Computed values

compound  symmetry  system  functional  work function φ [eV]
orthorhombic SrIr$_{2}$B$_{2}$(001) surface  Fddd  top layer Ir, then SrB$_{2}$  r²SCAN  3.33
monoclinic Sc$_{2}$Mn$_{2}$GeSiC(010) surface  Cm  top layer Sc$_{2}$Mn$_{2}$GeSiC, then Sc$_{2}$Mn$_{2}$GeSiC  r²SCAN  3.87
tetragonal Sr$_{4}$Mg$_{3}$Ag(001) surface  P4/mmm  top layer Mg, then Sr, Mg, Sr and Ag  r²SCAN  3.36
GdFe4Al8  I4/mmm  (110) surface, ending in 2 Al over 2 Al and GdFe2  r²SCAN  4.51
tetragonal ordered Ba$_{0.5}$Ca$_{1.5}$Zn(001) surface  P4mm  top layer Ca, then Zn, Ca and Ca  r²SCAN  2.89
orthorhombic InV$_{2}$O$_{5}$(023) surface  Cmcm  top layer O, then O, O, O, In and V$_{2}$O  r²SCAN  4.29
cubic YCr$_{2}$Al$_{20}$(110) surface  Fd$\bar{3}$m  top layer CrAl, then 2 Al  r²SCAN  4.19
tetragonal Cr$_{5}$Ge$_{3}$(101) surface  I4/mcm  top layer Cr, then Ge  r²SCAN  4.35
tetragonal BaZnBi$_{2}$(101) surface  I4/mmm  top layer half a plane of Bi, then Bi and Zn  r2SCAN+rVV10  3.75
cubic Ti$_{2}$C(110) surface  -  top layer Ti (out of Ti$_{2}$C), then Ti$_{2}$C and Ti$_{2}$C  r²SCAN  3.56
hexagonal Ni$_{3}$Cu(0001) surface  P$\bar{6}$m2  top layer Ni, then Ni and Ni  r²SCAN  4.90
tetragonal HoZrSb(101) surface  I4/mmm  top layer Sb, then Zr  r2SCAN+rVV10  4.28
orthorhombic TiW$_{5}$(001) surface  Cmmm  top layer 3 W, then TiW$_{2}$  r²SCAN  4.88
monoclinic Hf$_{6}$C$_{5}$N(10$\bar{1}$) surface  C2/m  top layer Hf$_{6}$C$_{5}$N, then Hf$_{6}$C$_{5}$N  r²SCAN  3.55
tetragonal TiRh$_{4}$In$_{3}$(101) surface  I4/mmm  top layer Rh, then In  r²SCAN  4.46
tetragonal La$_{5}$Cu$_{5}$O$_{13}$(110) surface  P4/m  top layer half a plane of LaCuO, then O  r²SCAN  4.21
Ti5C4N  R-3m  (10-11) surface, ending in half a plane of Ti over C, Ti, C, Ti, C, Ti and C  r²SCAN  3.66
tetragonal Nb$_{2}$CrB$_{2}$(100) surface  P4/mbm  top layer Cr, then B  r²SCAN  3.92
double perovskite Sr$_{2}$CuOsO$_{6}$(101) surface  -  top layer Cu, then O  r²SCAN  3.96
monoclinic Cu$_{2}$PtO$_{5}$(132) surface  C2/c  top layer half a plane of Cu$_{2}$PtO$_{5}$, then Cu$_{2}$PtO$_{5}$ and Cu$_{2}$PtO$_{5}$  r²SCAN  6.45
tetragonal La$_{4}$Bi$_{2}$O(101) surface  I4/mmm  top layer La, then Bi  r2SCAN+rVV10  2.75
L12 HfAl3  Pm-3m  (100) surface, ending in HfAl over 2 Al  r²SCAN  4.11
orthorhombic Sc$_{3}$RuSi$_{3}$(101) surface  Pnma  top layer Ru, then ScSi  r²SCAN  3.58
orthorhombic HgIn$_{4}$Te$_{3}$(001) surface  Pmn2$_{1}$  top layer HgTe$_{3}$, then 3 In  r2SCAN+rVV10  5.05